First-principles data

Zr5Ge4 (R3), interstitial He
functional: r2SCAN
binding energy of a single interstitial He atom: -0.69 eV
V(host + one He atom) − V(host): 2.7 Å^3
net spin moment change of the simulation cell after inserting one helium atom: 0.00 μB

FeNiP₆ (C2/m), helium at an interstitial site
functional: r2SCAN
binding energy of a single interstitial He atom: -0.23 eV
V(host + one He atom) − V(host): 1.0 Å^3
net spin moment change of the simulation cell after inserting one helium atom: 0.00 μB

Zr₂Al₃C₄ (P6₃/mmc), helium at an interstitial site
functional: r2SCAN
binding energy of a single interstitial He atom: -2.06 eV
V(host + one He atom) − V(host): 3.3 Å^3
net spin moment change of the simulation cell after inserting one helium atom: 0.00 μB

Sc₄Zr₃Ta₄C₈ (C2/m), helium at an interstitial site
functional: r2SCAN
binding energy of a single interstitial He atom: -0.54 eV
V(host + one He atom) − V(host): 1.8 Å^3
net spin moment change of the simulation cell after inserting one helium atom: 0.00 μB

HfTi5C3 (C2/m), interstitial He
functional: r2SCAN
binding energy of a single interstitial He atom: -2.17 eV
V(host + one He atom) − V(host): 2.4 Å^3
net spin moment change of the simulation cell after inserting one helium atom: 0.00 μB

LaHfSbO₆ (P312), helium at an interstitial site
functional: r2SCAN
binding energy of a single interstitial He atom: -0.67 eV
V(host + one He atom) − V(host): 3.2 Å^3
net spin moment change of the simulation cell after inserting one helium atom: 0.00 μB

Ta6Ir7Ge2As5 (P1), interstitial He
functional: r2SCAN
remark: in a cell of 20 atoms
binding energy of a single interstitial He atom: -0.68 eV
V(host + one He atom) − V(host): 2.5 Å^3

Al₂TiO₅ (P-1), helium at an interstitial site
functional: r2SCAN
binding energy of a single interstitial He atom: -1.81 eV
V(host + one He atom) − V(host): 3.1 Å^3
net spin moment change of the simulation cell after inserting one helium atom: 0.00 μB

Na₂Mg₂NiGa₄Al₁₈Ti₂O₄₁ (Cm), helium at an interstitial site
functional: r2SCAN
binding energy of a single interstitial He atom: -0.36 eV
V(host + one He atom) − V(host): 0.9 Å^3
net spin moment change of the simulation cell after inserting one helium atom: 0.00 μB

Ti₂Pt₃AuAl₁₄ (Amm2), helium at an interstitial site
functional: r2SCAN
remark: in a cell of 20 atoms
binding energy of a single interstitial He atom: -1.26 eV
V(host + one He atom) − V(host): 3.6 Å^3

ZrO (C2/m), helium at an interstitial site
functional: r2SCAN
binding energy of a single interstitial He atom: -0.57 eV
V(host + one He atom) − V(host): 2.0 Å^3
net spin moment change of the simulation cell after inserting one helium atom: 0.00 μB

Sc₂HfN (R-3m), helium at an interstitial site
functional: r2SCAN
remark: in a cell of 24 atoms
binding energy of a single interstitial He atom: -1.74 eV
V(host + one He atom) − V(host): 4.2 Å^3